formula & symmetry & system & method & remark & result & experimental value \\
\hline
fluorite-type CoSi$_{2}$ & Fm$\bar{3}$m & - & LDA & - & N(E) within ~0.2 eV of E$_{F}$ 0.339 states/eV per atom; Fermi-surface average of v$_{F}$ 7.571 10⁵ m/s & - \\
Sc & R$\bar{3}$m & +2% biaxial strain in the (0001) plane, other dimensions held & PBEsol & - & N(E) within ~0.2 eV of E$_{F}$ 1.915 states/eV per atom; Fermi-surface average of v$_{F}$ 2.086 10⁵ m/s; E(ε) − E(0) 7.654 meV atom⁻¹; mean in-plane normal stress in the tension-positive convention 2.519 GPa & - \\
V$_{2}$HfCN$_{2}$ & I4/mmm & - & PBEsol & - & N(E) within ~0.2 eV of E$_{F}$ 0.709 states/eV per atom; Hill shear modulus 147.9 GPa; polycrystalline Young's modulus (Hill) 379.8 GPa; C$_{11}$ 489.9 GPa; C$_{12}$ 220.7 GPa; C$_{13}$ 118.7 GPa & - \\
bcc Cr & - & - & LDA & doubtful & N(E) within ~0.2 eV of E$_{F}$ 0.676 states/eV per atom; Fermi-surface average of v$_{F}$ 5.580 10⁵ m/s; Hill shear modulus 134.3 GPa; polycrystalline Young's modulus (Hill) 352.7 GPa; C$_{11}$ 581.5 GPa; C$_{12}$ 180.0 GPa & shear modulus 115.4 GPa, Young's modulus 290 GPa (wire), C11 339.8 GPa (bcc, 298 K), C12 66 GPa (single crystal) \\
CdInTeSe & P4/mmm & +1.5% uniaxial strain along [110] & PBE+rVV10L & - & N(E) within ~0.2 eV of E$_{F}$ 0.223 states/eV per atom; Fermi-surface average of v$_{F}$ 11.46 10⁵ m/s & - \\
Re$_{2}$N & P6$_{3}$/mmc & - & rVV10 & - & N(E) within ~0.2 eV of E$_{F}$ 0.378 states/eV per atom & - \\
Ag2Hf2O5 & P4/mmm & on the lattice of Na2Hf2O5 & revTPSS & doubtful & N(E) within ~0.2 eV of E$_{F}$ 0.063 states/eV per atom & - \\
TiNbSi4 & F222 & +1.5% uniaxial strain along [001] & r²SCAN & - & N(E) within ~0.2 eV of E$_{F}$ 0.255 states/eV per atom & - \\
Fe$_{4}$Co$_{5}$Ni & P4/mmm & - & PBEsol & - & N(E) within ~0.2 eV of E$_{F}$ 0.880 states/eV per atom; DOS spin polarization near E$_{F}$ -65.45 %; maximum local spin moment 2.677 μ_B & - \\
β-tin Si & I41/amd & -2.4% uniaxial strain along [110] & PBEsol & - & N(E) within ~0.2 eV of E$_{F}$ 0.351 states/eV per atom; Fermi-surface average of v$_{F}$ 12.57 10⁵ m/s; E(ε) − E(0) 6.134 meV atom⁻¹; σ (uniaxial, tension positive) -5.706 GPa & - \\
FeCoB$_{2}$ & Pmc2$_{1}$ & -2.4% biaxial strain in the (001) plane & SCAN & - & N(E) within ~0.2 eV of E$_{F}$ 0.326 states/eV per atom; DOS spin polarization near E$_{F}$ -45.78 %; maximum local spin moment 1.504 μ_B & - \\
Ni4TiSi3 & R3 & - & RPBE & - & N(E) within ~0.2 eV of E$_{F}$ 0.689 states/eV per atom & - \\
AgCu$_{2}$Sn & Pmn2$_{1}$ & +0.5% biaxial strain in the (001) plane & PBEsol & - & N(E) within ~0.2 eV of E$_{F}$ 0.286 states/eV per atom; mean in-plane normal stress in the tension-positive convention 0.831 GPa & - \\
IrRhCu$_{6}$ & P$\bar{6}$m2 & at 8 GPa & PBE & - & N(E) within ~0.2 eV of E$_{F}$ 0.879 states/eV per atom & - \\
TaNb2N3 & Amm2 & - & PBEsol & doubtful & N(E) within ~0.2 eV of E$_{F}$ 0.084 states/eV per atom & - \\
Ca$_{3}$SiGe$_{5}$ & R3 & -1.6% biaxial strain in the (0001) plane & r²SCAN & - & N(E) within ~0.2 eV of E$_{F}$ 0.078 states/eV per atom & - \\